DFT results

Task: estimate the r2SCAN+rVV10 result for rhombohedral GeSc2Te4 (space group R-3m, rhombohedral).
Answer: volume per atom 29.1 Å³/atom

Task: estimate the r2SCAN+D3(BJ) result for monoclinic CuGaBr4 (space group P2/m, monoclinic).
Answer: volume per atom 24.7 Å³/atom

Task: estimate the BLYP result for SnGe7Si4 (space group P3m1).
Answer: volume per atom 25.2 Å³/atom

Task: estimate the DFT (PBEsol) result for tetragonal dihafnium silicide (space group I4/mcm, tetragonal).
Answer: volume per atom 18.1 Å³/atom